Relaxed structures from a DFT study of As on Al's site at the Al core of the perfect 60° dislocation in AlAs (F-43m)

They can include metastable forms and reference structures, such as a clean host or a free molecule. Learned potentials proposed many of the starting structures, and made any amorphous part.

The defect in the dipole's cell (Al287As289), relaxed in r2SCAN:
576
Lattice="18.933 -19.7561 -0.9002 22.6942 19.7561 0.4501 0 0 16.0645" pbc="T T T"
As 24.879 -0.401 -0.181
As 23.05 -3.684 0.009
Al 18.334 -2.87 -0.015
Al 25.369 -2.847 0.043
Al 23.201 -6.153 0.136
As 16.092 -3.744 0.073
As 20.659 -16.872 0.207
Al 23.035 -16.036 0.206
As 23.202 -13.566 0.231
Al 25.563 -12.772 0.246
As 25.619 -10.278 0.223
Al 20.944 -9.443 0.216
As 20.891 -6.979 0.154
As 27.971 -6.918 0.201
Al 16.264 -6.187 0.219
As 30.361 -3.416 0.194
Al 16.147 -16.038 0.253
As 16.293 -13.585 0.315
Al 18.598 -12.737 0.257
As 18.637 -10.28 0.261
Al 27.962 -9.44 0.263
Al 30.303 -5.985 0.27
Al 14.057 -9.491 0.379
As 14.004 -7.062 0.392
Al 11.621 -3.007 0.426
Al 32.876 -2.748 0.444
As 11.115 -0.627 0.356
As 11.768 -10.316 0.498
Al 9.457 -6.372 0.619
As 33.673 -0.365 0.591
As 40.453 -0.43 0.614
Al 36.016 0.448 0.599
As 7.136 -7.056 0.725
As 9.446 -3.989 0.753
As 29.93 2.79 0.846
As 36.54 2.866 0.751
Al 32.074 3.896 0.792
Al 5.157 -2.841 0.885
Al 34.456 7.025 0.871
As 32.139 6.305 0.955
As 5.733 -0.426 1.081
Al 8.177 0.34 1.084
Al 1.204 0.45 1.054
As 8.851 2.757 1.135
Al 29.838 10.288 1.094
As 11.33 6.007 1.238
Al 27.583 7.08 1.164
As 27.539 9.504 1.196
Al 11.358 3.46 1.255
As 25.325 6.196 1.298
Al 13.662 6.929 1.307
As 13.671 9.449 1.252
As 20.678 9.454 1.33
Al 16.013 10.282 1.317
Al 22.985 10.297 1.296
As 16.075 12.774 1.321
As 23.04 12.756 1.326
Al 25.349 13.609 1.283
As 16.253 2.844 1.439
Al 25.47 3.748 1.367
As 18.41 6.158 1.376
Al 20.72 6.99 1.363
Al 18.435 13.575 1.354
As 18.633 16.045 1.415
As 25.527 16.064 1.367
Al 21.014 16.889 1.415
As 14.418 -0.524 1.535
As 23.225 2.868 1.479
Al 18.563 3.69 1.47
Al 16.664 0.392 1.646
As 21.369 -0.433 1.749
As 28.249 -0.348 1.794
Al 23.631 0.435 1.755
As 19.523 -3.708 2.014
Al 21.806 -2.874 1.984
As 26.659 -3.657 2.083
Al 14.915 -2.914 2.061
Al 19.547 -16.03 2.222
Al 22.051 -12.739 2.239
As 22.103 -10.271 2.226
Al 24.434 -9.456 2.221
As 17.422 -7.008 2.227
As 24.401 -6.978 2.157
Al 19.705 -6.164 2.154
Al 26.727 -6.136 2.19
Al 29.028 -2.72 2.174
As 17.209 -16.895 2.257
As 19.721 -13.571 2.26
Al 15.182 -12.735 2.33
As 29.119 -10.334 2.285
Al 17.488 -9.456 2.272
As 31.468 -6.909 2.3
As 15.199 -10.299 2.372
Al 12.856 -6.267 2.416
Al 33.839 -6.131 2.423
As 12.736 -3.849 2.414
Al 10.618 -9.542 2.525
As 33.991 -3.635 2.474
Al 36.431 -2.868 2.527
Al 32.662 0.785 2.461
As 10.596 -7.139 2.599
As 36.983 -0.434 2.645
Al 39.379 0.434 2.634
As 30.532 -0.351 2.693
Al 35.492 3.796 2.747
Al 6.047 -6.215 2.756
Al 8.441 -3.104 2.799
As 33.174 3.111 2.812
As 6.127 -3.781 2.869
Al 28.853 3.722 2.914
As 35.578 6.217 2.861
Al 31.008 7.079 2.982
As 9.009 -0.731 3.107
As 2.282 -0.41 3.054
Al 4.667 0.442 3.086
As 5.236 2.871 3.111
Al 7.673 3.626 3.139
As 28.758 6.175 3.09
As 30.987 9.49 3.072
As 7.783 6.118 3.16
Al 10.158 6.896 3.228
Al 12.505 10.321 3.243
Al 26.413 10.311 3.219
As 12.665 2.729 3.296
As 14.884 6.127 3.336
Al 24.173 7.015 3.306
As 17.188 9.45 3.33
As 24.123 9.466 3.295
Al 19.518 10.274 3.339
As 26.438 12.75 3.275
Al 21.915 13.584 3.344
Al 13.134 0.265 3.444
As 26.636 2.872 3.367
Al 14.993 3.64 3.409
As 21.89 6.165 3.375
Al 17.213 6.97 3.372
As 19.584 12.744 3.355
As 22.118 16.044 3.41
Al 24.46 16.915 3.39
As 19.773 2.863 3.502
Al 22.053 3.708 3.471
As 17.892 -0.437 3.701
Al 20.162 0.417 3.716
As 24.805 -0.459 3.811
Al 27.026 0.451 3.766
As 23.021 -3.714 4.022
Al 18.333 -2.87 4
Al 25.337 -2.893 4.03
Al 23.187 -6.176 4.149
As 16.091 -3.743 4.089
As 20.655 -16.874 4.222
Al 23.032 -16.04 4.221
As 23.195 -13.573 4.247
As 25.606 -10.296 4.239
Al 20.935 -9.455 4.231
As 20.877 -6.993 4.17
As 27.944 -6.966 4.22
Al 16.264 -6.186 4.235
As 30.31 -3.587 4.235
Al 16.12 -16.036 4.265
As 16.276 -13.585 4.33
Al 25.556 -12.784 4.262
Al 18.587 -12.743 4.272
As 18.627 -10.287 4.277
Al 27.948 -9.472 4.28
Al 30.285 -6.093 4.313
Al 14.063 -9.484 4.395
As 14.005 -7.058 4.408
Al 11.62 -3.013 4.44
As 11.115 -0.633 4.372
As 11.774 -10.301 4.515
Al 32.771 -2.817 4.463
Al 9.455 -6.381 4.633
As 40.456 -0.435 4.624
As 33.343 -0.32 4.602
Al 35.93 0.492 4.641
As 7.136 -7.074 4.736
As 9.446 -3.997 4.767
Al 30.139 0.721 4.788
As 36.479 2.894 4.766
Al 5.158 -2.843 4.9
Al 32.174 3.954 4.865
Al 34.478 7.046 4.891
As 29.946 3.087 5.042
As 32.16 6.347 4.983
As 5.735 -0.428 5.097
Al 8.178 0.339 5.099
Al 1.206 0.449 5.066
Al 27.611 7.008 5.127
Al 29.84 10.268 5.101
As 8.851 2.755 5.151
As 27.554 9.447 5.185
Al 11.358 3.458 5.272
As 11.328 6.005 5.255
As 25.335 6.18 5.299
Al 13.661 6.926 5.324
As 13.669 9.446 5.271
As 20.677 9.452 5.346
Al 16.011 10.276 5.33
Al 22.985 10.293 5.31
As 16.077 12.768 5.329
As 23.041 12.753 5.341
Al 25.35 13.607 5.297
Al 25.48 3.737 5.358
As 18.41 6.156 5.393
Al 20.72 6.988 5.378
Al 18.437 13.569 5.366
As 18.637 16.039 5.421
As 25.529 16.062 5.383
Al 21.017 16.885 5.426
As 16.254 2.844 5.456
As 23.235 2.857 5.486
Al 18.564 3.689 5.487
As 14.419 -0.523 5.552
Al 16.665 0.393 5.664
As 21.368 -0.436 5.768
Al 23.633 0.421 5.777
As 28.338 -0.39 5.874
As 19.52 -3.71 6.032
Al 21.802 -2.877 6.001
As 26.605 -3.677 6.094
Al 14.916 -2.912 6.078
Al 28.949 -2.82 6.142
Al 19.538 -16.033 6.232
As 22.098 -10.276 6.242
Al 24.429 -9.463 6.239
As 17.421 -7.006 6.244
As 24.391 -6.986 6.175
Al 19.704 -6.165 6.171
Al 26.72 -6.157 6.206
As 17.195 -16.896 6.261
As 19.714 -13.573 6.274
Al 22.046 -12.743 6.254
As 29.118 -10.34 6.306
Al 17.49 -9.454 6.291
As 31.482 -6.936 6.336
Al 15.193 -12.726 6.356
As 15.201 -10.291 6.391
Al 12.859 -6.264 6.433
Al 33.849 -6.143 6.431
As 12.737 -3.846 6.431
Al 10.625 -9.535 6.547
As 33.999 -3.645 6.459
Al 36.437 -2.873 6.527
As 10.599 -7.133 6.617
As 36.958 -0.431 6.636
Al 39.368 0.434 6.626
Al 33.078 0.803 6.718
Al 6.049 -6.221 6.766
Al 8.443 -3.106 6.813
Al 35.525 3.827 6.813
As 6.129 -3.785 6.882
As 33.19 3.165 6.912
As 35.585 6.242 6.891
Al 31.022 7.097 7.024
As 9.011 -0.732 7.122
As 2.283 -0.409 7.066
Al 4.668 0.442 7.1
As 5.236 2.871 7.126
Al 28.795 3.836 7.11
As 28.749 6.258 7.141
As 30.993 9.505 7.092
Al 7.673 3.624 7.156
As 7.782 6.115 7.177
Al 10.157 6.892 7.247
Al 26.422 10.29 7.209
As 12.665 2.731 7.313
Al 24.182 7.007 7.315
As 17.187 9.45 7.345
As 24.128 9.458 7.303
Al 12.509 10.301 7.274
As 26.443 12.734 7.278
As 26.609 2.902 7.388
Al 14.994 3.641 7.426
As 14.883 6.128 7.354
As 21.896 6.162 7.386
Al 17.213 6.969 7.388
Al 19.518 10.273 7.354
As 19.584 12.743 7.369
Al 21.915 13.583 7.356
As 22.119 16.043 7.423
Al 24.461 16.916 7.402
Al 13.136 0.267 7.461
As 19.779 2.863 7.516
Al 22.062 3.705 7.481
As 17.895 -0.435 7.719
Al 20.166 0.417 7.736
As 24.871 -0.425 7.815
Al 27.101 0.519 7.789
As 23.026 -3.701 8.041
Al 18.335 -2.868 8.018
As 16.092 -3.74 8.106
Al 25.336 -2.866 8.06
As 20.654 -16.873 8.231
Al 23.032 -16.038 8.234
Al 20.939 -9.45 8.249
As 20.882 -6.987 8.188
As 27.964 -6.933 8.236
Al 23.191 -6.167 8.168
As 30.333 -3.452 8.224
Al 16.132 -16.041 8.287
As 23.197 -13.569 8.262
Al 25.56 -12.777 8.278
Al 18.592 -12.742 8.291
As 18.632 -10.284 8.294
As 25.614 -10.284 8.256
Al 27.959 -9.453 8.296
Al 16.267 -6.182 8.253
Al 30.301 -6.018 8.303
As 16.284 -13.588 8.35
Al 14.068 -9.478 8.416
As 14.008 -7.053 8.426
As 11.116 -0.63 8.388
As 11.779 -10.291 8.538
Al 11.622 -3.009 8.458
Al 32.851 -2.8 8.465
As 40.447 -0.432 8.623
Al 9.457 -6.374 8.651
As 33.502 -0.365 8.728
Al 35.956 0.454 8.682
As 7.137 -7.061 8.753
As 9.447 -3.99 8.785
As 36.509 2.869 8.795
Al 5.16 -2.843 8.912
Al 34.486 7.057 8.928
Al 32.155 3.967 9.014
As 32.168 6.362 9.018
As 5.737 -0.428 9.11
Al 8.18 0.339 9.114
Al 1.202 0.45 9.074
As 29.917 3.113 9.118
Al 29.842 10.283 9.122
As 8.852 2.756 9.167
Al 27.593 7.063 9.17
As 27.546 9.489 9.209
Al 11.359 3.459 9.289
As 11.329 6.005 9.274
As 25.332 6.191 9.321
Al 13.663 6.923 9.347
As 13.674 9.441 9.299
Al 16.015 10.277 9.347
Al 22.987 10.295 9.317
As 16.08 12.77 9.345
Al 25.352 13.604 9.3
Al 25.47 3.746 9.401
As 18.412 6.157 9.406
Al 20.722 6.987 9.39
As 20.68 9.452 9.358
As 23.042 12.754 9.352
Al 18.44 13.572 9.379
As 18.637 16.043 9.43
As 25.531 16.06 9.392
Al 21.018 16.886 9.438
As 16.257 2.846 9.472
As 23.229 2.861 9.506
Al 18.567 3.69 9.5
As 14.422 -0.519 9.569
Al 16.668 0.395 9.681
As 21.389 -0.428 9.782
Al 23.661 0.428 9.785
As 28.278 -0.352 9.863
As 19.525 -3.704 10.049
Al 21.807 -2.87 10.021
As 26.627 -3.648 10.108
Al 14.919 -2.907 10.095
Al 19.551 -16.03 10.248
As 24.403 -6.972 10.191
Al 19.708 -6.16 10.188
Al 26.73 -6.131 10.222
Al 28.97 -2.755 10.18
Al 30.222 0.979 10.197
As 17.217 -16.898 10.278
As 19.723 -13.57 10.291
Al 22.053 -12.737 10.271
As 22.106 -10.268 10.259
As 29.12 -10.327 10.322
Al 17.494 -9.451 10.308
Al 24.437 -9.451 10.255
As 17.426 -7.002 10.26
As 31.475 -6.891 10.339
Al 15.197 -12.726 10.375
As 15.207 -10.291 10.409
Al 33.854 -6.134 10.449
As 12.74 -3.84 10.449
Al 12.863 -6.256 10.451
As 34.013 -3.646 10.486
Al 36.452 -2.87 10.546
Al 10.629 -9.522 10.568
As 10.602 -7.121 10.635
Al 39.39 0.43 10.646
As 37.008 -0.442 10.664
Al 6.048 -6.21 10.783
Al 8.443 -3.1 10.83
Al 32.636 0.739 10.809
Al 35.534 3.808 10.835
As 6.128 -3.776 10.899
As 33.25 3.088 10.949
As 35.597 6.229 10.911
As 9.01 -0.728 11.14
As 2.284 -0.41 11.074
Al 4.668 0.443 11.112
As 5.236 2.873 11.14
Al 31.027 7.123 11.054
As 30.996 9.529 11.113
Al 7.673 3.628 11.171
Al 28.784 3.922 11.164
As 7.784 6.121 11.193
As 28.738 6.329 11.179
Al 26.409 10.323 11.229
As 12.667 2.733 11.329
Al 10.159 6.901 11.263
Al 24.17 7.025 11.328
As 24.122 9.474 11.318
Al 12.505 10.329 11.284
As 26.437 12.76 11.296
As 26.614 2.923 11.418
Al 14.996 3.642 11.443
As 14.887 6.128 11.373
As 21.891 6.166 11.402
Al 17.217 6.971 11.404
As 17.192 9.451 11.361
Al 19.522 10.275 11.368
As 19.587 12.745 11.383
Al 21.919 13.583 11.371
As 22.121 16.044 11.436
Al 24.464 16.913 11.415
Al 13.135 0.269 11.477
As 19.776 2.865 11.533
Al 22.057 3.708 11.5
As 17.903 -0.432 11.734
Al 20.177 0.421 11.75
Al 27.097 0.527 11.846
As 24.866 -0.411 11.852
Al 18.339 -2.865 12.035
As 16.096 -3.737 12.123
As 23.038 -3.692 12.057
Al 25.348 -2.849 12.08
As 20.662 -16.871 12.249
As 20.889 -6.981 12.204
Al 23.199 -6.157 12.185
Al 16.148 -16.044 12.302
Al 23.037 -16.035 12.251
As 23.203 -13.564 12.278
Al 25.564 -12.77 12.294
Al 18.598 -12.739 12.307
As 18.637 -10.281 12.311
As 25.62 -10.275 12.272
Al 20.944 -9.444 12.265
Al 27.962 -9.437 12.313
As 27.972 -6.914 12.251
Al 16.27 -6.18 12.268
Al 30.304 -5.982 12.32
As 30.35 -3.41 12.251
As 16.294 -13.589 12.366
Al 14.07 -9.476 12.43
As 14.011 -7.05 12.442
As 11.115 -0.625 12.405
Al 11.623 -3.004 12.475
Al 32.882 -2.759 12.497
As 11.783 -10.292 12.552
As 40.476 -0.435 12.638
Al 9.459 -6.367 12.668
As 33.58 -0.368 12.723
Al 35.959 0.44 12.69
As 7.137 -7.047 12.771
As 9.448 -3.985 12.802
As 36.543 2.856 12.807
Al 5.157 -2.84 12.932
Al 34.484 7.054 12.937
Al 32.169 3.953 12.977
As 32.169 6.356 13.033
As 5.73 -0.425 13.128
Al 8.175 0.342 13.132
Al 1.217 0.449 13.089
As 29.934 3.083 13.111
Al 29.839 10.299 13.14
As 8.851 2.758 13.183
Al 27.566 7.116 13.189
As 27.534 9.533 13.227
Al 11.359 3.462 13.305
As 11.33 6.01 13.288
As 25.317 6.219 13.333
As 13.671 9.455 13.307
Al 22.987 10.298 13.34
Al 25.349 13.609 13.327
Al 25.456 3.78 13.409
As 18.413 6.159 13.424
Al 13.662 6.933 13.358
Al 20.723 6.991 13.409
As 20.679 9.456 13.377
Al 16.016 10.281 13.362
As 16.081 12.771 13.362
As 23.04 12.758 13.373
Al 18.442 13.571 13.395
As 18.645 16.038 13.449
As 25.526 16.065 13.414
As 16.257 2.846 13.488
As 23.225 2.869 13.525
Al 18.566 3.691 13.518
Al 21.024 16.887 13.455
As 14.422 -0.519 13.582
Al 16.668 0.395 13.694
As 21.388 -0.425 13.804
Al 23.657 0.437 13.815
As 28.365 -0.271 13.902
Al 21.814 -2.866 14.038
As 19.531 -3.702 14.065
As 26.647 -3.62 14.125
Al 14.919 -2.907 14.111
As 24.413 -6.96 14.207
Al 19.711 -6.157 14.204
Al 26.74 -6.109 14.238
Al 28.983 -2.693 14.208
As 17.227 -16.896 14.299
Al 19.557 -16.028 14.267
As 19.728 -13.568 14.308
Al 22.057 -12.733 14.287
As 22.111 -10.263 14.275
As 29.122 -10.324 14.336
Al 17.495 -9.449 14.323
Al 24.442 -9.442 14.271
As 17.428 -7.001 14.276
Al 15.198 -12.724 14.386
As 15.209 -10.29 14.423
As 31.476 -6.884 14.35
Al 12.864 -6.255 14.466
Al 33.856 -6.13 14.467
As 12.74 -3.839 14.464
As 34.025 -3.648 14.511
Al 10.632 -9.518 14.579
Al 36.46 -2.867 14.564
As 10.605 -7.119 14.651
As 37.059 -0.447 14.659
Al 39.416 0.428 14.657
Al 32.647 0.707 14.74
Al 30.182 1.171 14.656
Al 6.047 -6.21 14.804
Al 8.441 -3.1 14.847
Al 35.548 3.809 14.823
As 6.127 -3.777 14.917
As 33.281 3.065 14.909
As 35.601 6.229 14.919
As 2.278 -0.407 15.102
Al 4.664 0.444 15.135
Al 28.828 4.003 15.14
Al 31.023 7.142 15.051
As 30.999 9.544 15.126
As 9.009 -0.728 15.156
As 5.236 2.874 15.159
Al 7.673 3.629 15.188
As 7.785 6.123 15.208
As 28.725 6.395 15.178
As 12.666 2.732 15.344
Al 10.16 6.903 15.278
As 24.122 9.471 15.343
Al 12.505 10.336 15.296
Al 26.409 10.318 15.266
As 26.437 12.757 15.322
As 26.631 3 15.407
As 14.886 6.129 15.385
As 21.89 6.168 15.422
Al 17.215 6.973 15.421
Al 24.172 7.02 15.358
As 17.189 9.454 15.379
Al 19.52 10.278 15.387
As 19.583 12.748 15.405
Al 21.915 13.587 15.392
Al 24.459 16.917 15.438
Al 13.135 0.268 15.491
Al 14.994 3.642 15.457
Al 22.054 3.711 15.518
As 22.115 16.048 15.46
As 19.774 2.865 15.551
As 17.893 -0.436 15.749
Al 20.164 0.419 15.764
Al 27.083 0.607 15.773
